First-principles data

- ZrSnS4 [I-4]: GW (G0W0@HSE06) calculated band gap 3.14 eV